compound  symmetry  case  method  polycrystalline transverse sound velocity [km/s]  Debye temperature from elastic constants [K]
triclinic Al$_2$K$_2$SeS$_3$  P1  -  GGA-PBEsol  1.768  188.5
triclinic V$_3$NbO$_{10}$  P1  -  SevenNet-0 (machine-learned potential)  1.636  199.6
monoclinic In$_2$TlKF$_4$  Pm  -  GGA-PBEsol  1.299  160.8
rhombohedral ordered Sn$_{0.2}$Si$_{0.8}$C  R3m  -  GGA-PBEsol  5.969  871.5
tetragonal Mo$_2$W$_2$Si$_7$Ge  I4mm  -  PET-OMat-S (machine-learned potential)  4.327  592.2
orthorhombic MgAs$_2$  Pna2$_1$  -  GGA-PBEsol  2.129  238.0
tetragonal Ag$_2$PdTi$_3$  P4/mmm  -  GGA-PBEsol  2.496  332.4
orthorhombic VNbN$_2$  Pmm2  (1+1) SL  GGA-PBEsol  5.692  883.0
monoclinic Cd$_2$MgSeTe$_2$  Cm  -  GGA-PBEsol  1.635  173.1
NiZnSi  Pmmm  -  GGA-PBEsol  3.072  427.7
tetragonal KRb2CsS2  P-4m2  -  GGA-PBEsol  1.587  157.2
Y7ScO4  C2  -  MACE-MPA-0 (machine-learned potential)  2.889  355.8